compound, case, theory, remark, quadrupole coupling C_Q of ¹¹⁵In [MHz], field-gradient asymmetry η
a-InGaZnO4 obtained at a quenching rate of 3 K ps⁻¹, "In atom (with a share of the trapped electrons; neighbours O at 2.19, 2.31, 2.32 and 2.33 Å; nearest metal In at 2.95 Å; 4.58 Å from the defect) at interstitial H (charge -1; as a hydroxyl; nearest metals In at 2.5 Å, Zn at 2.6 Å, In at 2.6 Å, Ga at 2.8 Å and Zn at 2.8 Å)", HSE06 on r2SCAN geometries, "such values missed their lab check, which had only other elements; a learned potential made the glass; it may ionize in a larger cell; metals trap two of the electrons, and in HSE06 such forms are almost never as stable as charge +1; the sign means little, as η is near 1", 352, 0.92